DFT results

Compound; Space group; Case; Method; Remark; Surface energy [J/m²]
ZnNi12Cr3 (1 1 3) surface; P4/mmm; -; r2SCAN; -; 2.34
MgHg4O5; I-4m2; (118) surface; r²SCAN+rVV10; perhaps lowered by a distortion; 0.57